{"compound": "orthorhombic CoCuAl", "space_group": "Imma, no. 74", "system": "at 12 GPa", "method": "LDA", "magnetic moment [μB per atom]": 0.23}
{"compound": "orthorhombic MgScLuGe2", "space_group": "Cmmm, no. 65", "method": "PBEsol", "formation energy [eV per atom]": -0.75}
{"compound": "trigonal LaBiIn2O6", "space_group": "P-3m1, no. 164", "system": "-2.4% biaxial strain in the (0001) plane", "method": "PBEsol", "lattice constant a [Å]": 3.680, "lattice constant c [Å]": 12.80, "density [g/cm³]": 7.449, "mean distance to the nearest neighbour [Å]": 2.168, "shortest distance from In to its first shell of neighbours [Å]": 2.107, "longest distance from In to its first shell of neighbours [Å]": 2.125}
{"compound": "rock-salt VC", "method": "LDA", "density of states at the Fermi level [states/eV per atom]": 0.532, "mean Fermi velocity [10⁵ m/s]": 4.897}